compound & symmetry & system & theory & result \\
\hline
(11-20)-oriented Ca4Ag2ZnGa surface & No. 166 & film thickness 5.1 Å & r2SCAN & surface formation energy 0.7 J m⁻² \\
Au5Ag6Cu & No. 71 & - & rev-vdW-DF2 & average DOS within approximately ±0.4 eV of the Fermi level 0.268 states/eV per atom \\
(110)-oriented Ti4RuFe3 surface & No. 123 & film thickness 8.4 Å & PBEsol & surface formation energy 2.8 J m⁻² \\
BaSrMgIn & F-43m & - & r2SCAN & V/N 37 Å³/atom \\
YNi2GeP & No. 107 & Y_{Ni}^{×} defect, 25-atom supercell & r2SCAN & average DOS within approximately ±0.4 eV of the Fermi level 0.378 states/eV per atom \\
Ta3Pd2 & No. 139 & Au_{Pd} defect, 5.56% Au doping & r2SCAN & a-axis lattice constant 3.282 Å; c lattice constant 15.54 Å; average distance from the dopant site to its 14 nearest neighbors 2.974 Å; change in average atomic volume 0.312 % \\
(110)-oriented TiNb2Mo surface & No. 216 & film thickness 4.5 Å & r2SCAN & average DOS within approximately ±0.2 eV of the Fermi level 1.423 states/eV per atom \\
BaNi3 & No. 194 & Sr_{Ba} defect, substituted fraction x = 1/8 & PBEsol & average DOS within approximately ±0.4 eV of the Fermi level 1.177 states/eV per atom \\
Ca3PdGa3Ge2 & No. 157 & - & SOGGA & average DOS within approximately ±0.4 eV of the Fermi level 0.344 states/eV per atom \\
ZrTaNb4N6 & P3m1 & W substituting for Nb (site 4 of 4), 1 in 16 & r2SCAN+SOC & average DOS within approximately ±0.4 eV of the Fermi level 0.234 states/eV per atom \\
HfVF6 & No. 225 & Cr_{V} defect, substituted fraction x = 1/4 & SOGGA & theoretical widest DOS gap near the Fermi level EF 1.209 eV; theoretical highest occupied to lowest unoccupied eigenvalue gap 0.000 eV \\
Y4AlCl5 & No. 2 & - & LDA & average DOS within approximately ±0.4 eV of the Fermi level 0.394 states/eV per atom \\